Calculations on Zn2SiTe4 (space group #121) with hybrid DFT (HSE06) yield a calculated smallest valence-to-conduction band separation at the same k-point of 2.45 eV, a calculated band gap with SOC of 1.89 eV, a calculated density of 5.14 g/cc and an energy relative to competing phases of 21 meV atom⁻¹.